baddeleyite-type hafnium oxide, W–La defect pair (WHf–LaHf), charge 0, spin 1/2, about C1 symmetry, nucleus: O with 1 W at 2.08 Å and 3 Hf at 2.18 to 2.29 Å, 2.08 Å from the atom with the most spin by DD-PBE0 on HSE06 geometries → ¹⁷O isotropic hyperfine coupling constant 0.32 MHz, ¹⁷O anisotropic hfi parameter (A∥ − a)/2 -4.33 MHz, ¹⁷O quadrupole coupling constant -2.35 MHz, local spin population from Voronoi analysis 0.032 electrons
wurtzite zinc oxide (space group P63mc, #186), Mg–Cu defect pair (MgZn–CuZn), charge +1, spin 1, about C1 symmetry, nucleus: O with 1 Cu at 1.89 Å and 3 Zn at 2.03 to 2.04 Å, 1.89 Å from the atom with the most spin by HSE → ¹⁷O isotropic hyperfine coupling constant -26.1 MHz, ¹⁷O anisotropic hfi parameter (A∥ − a)/2 -20.5 MHz, ¹⁷O quadrupole coupling constant -5.29 MHz, ηQ 0.12, local spin population from Voronoi analysis 0.271 electrons, s-orbital spin population in the atom's PAW sphere 0.008 electrons
α-alumina, Ca–C defect pair (CaAl–CO), charge -1, spin 1, about C1 symmetry, nucleus: O with 3 Al at 1.81 to 1.98 Å and 1 Ca at 2.27 Å, 2.71 Å from the atom with the most spin by PBEsol on HSE06 geometries → ¹⁷O isotropic hyperfine coupling constant -11.0 MHz, ¹⁷O anisotropic hfi parameter (A∥ − a)/2 -4.79 MHz, ¹⁷O quadrupole coupling constant 2.89 MHz, local spin population from Voronoi analysis 0.058 electrons
HfZrO4 (space group Pc), Sr on Hf's site next to a vacancy of O, polar orthorhombic phase, Hf and Zr in alternate (001) planes, charge -1, spin 1/2, on the O site with 2 Hf and 1 Zr at a mean 2.11 Å, about C1 symmetry, nucleus: O with 2 Hf at 2.04 to 2.26 Å and 2 Zr at 2.15 to 2.27 Å, 5.48 Å from the atom with the most spin by PBEsol on HSE06 geometries → ¹⁷O isotropic hyperfine coupling constant -9.22 MHz, ¹⁷O anisotropic hfi parameter (A∥ − a)/2 -1.43 MHz, ¹⁷O quadrupole coupling constant -0.95 MHz, local spin population from Voronoi analysis 0.010 electrons
anatase titanium dioxide (space group I41/amd, #141), Y–Al defect pair (YTi–AlTi), charge -1, spin 1/2, about Cs symmetry, nucleus: O with 1 Al at 1.89 Å and 2 Ti at 1.89 to 1.99 Å, 2.64 Å from the atom with the most spin, mean of 2 alike by PBEsol on HSE06 geometries (remark: this charge is never the stable one) → ¹⁷O isotropic hyperfine coupling constant -7.50 MHz, ¹⁷O anisotropic hfi parameter (A∥ − a)/2 -10.2 MHz, ¹⁷O quadrupole coupling constant -1.00 MHz, local spin population from Voronoi analysis 0.064 electrons
monoclinic gallium oxide, Cl–Ca defect pair (ClO–CaGa), charge +2, spin 1, on the Ga site with 4 O at a mean 1.84 Å and the O site with 3 Ga at a mean 1.91 Å, about C1 symmetry, nucleus: O with 2 Ga at 1.85 to 1.90 Å and 1 Ca at 2.15 Å, 3.83 Å from the atom with the most spin by r2SCAN on HSE06 geometries (remark: in a test radical the isotropic part was over 25% off the all-electron value) → ¹⁷O isotropic hyperfine coupling constant -49.8 MHz, ¹⁷O anisotropic hfi parameter (A∥ − a)/2 -35.2 MHz
monoclinic ZrO2 (space group P21/c), Si on Zr's site next to Ti on Zr's site, charge -1, spin 1/2, about C1 symmetry, nucleus: O with 1 Si at 1.65 Å, 1 Ti at 2.03 Å and 1 Zr at 2.10 Å, 2.03 Å from the atom with the most spin by DD-PBE0 on HSE06 geometries → ¹⁷O isotropic hyperfine coupling constant 2.60 MHz, ¹⁷O anisotropic hfi parameter (A∥ − a)/2 -1.05 MHz, ¹⁷O quadrupole coupling constant 1.99 MHz, local spin population from Voronoi analysis 0.007 electrons
rock-salt magnesium oxide, Ti–Al defect pair (TiMg–AlMg), charge +1, spin 1, about C2v symmetry, nucleus: O with 1 Al at 1.96 Å, 4 Mg at 2.08 to 2.30 Å and 1 Ti at 2.16 Å, 2.16 Å from the atom with the most spin, mean of 2 alike by PBEsol on HSE06 geometries → ¹⁷O isotropic hyperfine coupling constant -0.44 MHz, ¹⁷O anisotropic hfi parameter (A∥ − a)/2 1.13 MHz, ¹⁷O quadrupole coupling constant -1.13 MHz, local spin population from Voronoi analysis 0.042 electrons